Q: What does PBE0-D3(BJ)//ωB97X-D3(BJ) give for the gas-phase dissociative ionization e⁻ + Zr(SiH3)(NMe2)3 → Zr(SiH3)(NMe2)2 + NMe2⁺ (rearranged) + 2 e⁻ (remark: not checked against measurements)?
A: The minimum energy thermochemically required for the reaction at 0 K is 9.77 eV.

Task: estimate the B2GP-PLYP-D3(BJ)//ωB97X-D3(BJ) result for the gas-phase ion-pair formation e⁻ + SiF2(SMe) → SiF2⁻ + SMe⁺ (rearranged) + e⁻ (remark: not checked against measurements).
Answer: minimum energy thermochemically required for the reaction at 0 K 9.29 eV

Q: What does PBE0-D3(BJ)//ωB97X-D3(BJ) give for the gas-phase dissociative electron attachment e⁻ + ScEt2(OH) → ScEt(OH)⁻ + C2H5 (remark: not checked against measurements)?
A: The minimum energy thermochemically required for the reaction at 0 K is 2.06 eV.

Task: estimate the B2GP-PLYP-D3(BJ)//ωB97X-D3(BJ) result for the gas-phase dissociative ionization e⁻ + Mn(EtCp)(OH) → Mn(EtCp) + OH⁺ + 2 e⁻ (remark: not checked against measurements).
Answer: minimum energy thermochemically required for the reaction at 0 K 17.10 eV

Q: What does ωB97M-V//ωB97X-D3(BJ) give for the gas-phase dissociative electron attachment e⁻ + TeMe(NEt2) → TeMe + NEt2⁻ (remark: not checked against measurements)?
A: The minimum energy thermochemically required for the reaction at 0 K is 0.96 eV.

Task: estimate the PBE0-D3(BJ)//ωB97X-D3(BJ) result for the gas-phase dissociative electron attachment e⁻ + Co(vtms)(CO)2(NO) → Co(CO)2(NO)⁻ + SiMe3(vinyl) (vtms: vinyltrimethylsilane) (remark: not checked against measurements).
Answer: minimum energy thermochemically required for the reaction at 0 K -0.61 eV

Q: What does B2GP-PLYP-D3(BJ)//ωB97X-D3(BJ) give for the gas-phase ion-pair formation e⁻ + ZrH(iPr)3 → Zr(iPr)3⁺ (rearranged) + H⁻ + e⁻ (remark: not checked against measurements)?
A: The minimum energy thermochemically required for the reaction at 0 K is 7.44 eV.

Task: estimate the B2GP-PLYP-D3(BJ)//ωB97X-D3(BJ) result for the gas-phase dissociative ionization e⁻ + RhCp(vtms)(CO) → RhCp(CO)⁺ + SiMe3(vinyl) + 2 e⁻ (vtms: vinyltrimethylsilane) (remark: not checked against measurements).
Answer: minimum energy thermochemically required for the reaction at 0 K 9.21 eV

Q: What does PBE0-D3(BJ)//ωB97X-D3(BJ) give for the gas-phase dissociative electron attachment e⁻ + RhCp(CO)(NCMe) → Rh(CO)(NCMe)⁻ (rearranged) + Cp (NCMe: acetonitrile) (remark: not checked against measurements)?
A: The minimum energy thermochemically required for the reaction at 0 K is 1.31 eV.

Task: estimate the ωB97M-V//ωB97X-D3(BJ) result for the gas-phase ion-pair formation e⁻ + Co(CO)(NO)(PMe3) → Co(NO)(PMe3)⁻ + CO⁺ + e⁻ (remark: not checked against measurements; spin-contaminated; a structure keeps a stray imaginary mode).
Answer: minimum energy thermochemically required for the reaction at 0 K 15.27 eV

Q: What does B2GP-PLYP-D3(BJ)//ωB97X-D3(BJ) give for the gas-phase dissociative electron attachment e⁻ + BMe2(tBu) → BMe2 + tBu⁻ (remark: not checked against measurements)?
A: The minimum energy thermochemically required for the reaction at 0 K is 4.03 eV.

Q: What does r²SCAN-D4//ωB97X-D3(BJ) give for the gas-phase dissociative ionization e⁻ + Hf(NMe2)2(OMe) → Hf(NMe2)(OMe) + NMe2⁺ (rearranged) + 2 e⁻ (remark: not checked against measurements)?
A: The minimum energy thermochemically required for the reaction at 0 K is 9.97 eV.